DFT results

r²SCAN ΔSCF on r²SCAN+rVV10 geometries predicts that a surface Zr atom (bonded to 6 O, and to N of the adsorbate; 1.5 Å below the adsorbate-free surface's top heavy atom) beside the adsorbed product of the step O-Zr(C5H5)(NMe2)2* → O-ZrH(C5H5)(NMe2)* + MeN=CH2 (earlier: ZrCp(NMe2)3 binds at O-H and loses NMe2 as HNMe2) on hydroxylated monoclinic ZrO2 (-111) facet with 4.5 μ-OH groups per nm² (surface concentration Γ = 0.75 nm⁻²) (remark: its lab check passed, but had no case like this; its calibration, in a metal, may not carry over; the product may have lower forms; less sure for a transition metal in a compound) has a Zr 3d5/2 core-level binding energy (CLBE, from the surface's pre-adsorption vacuum level, aligned to one measured peak) of 186.03 eV.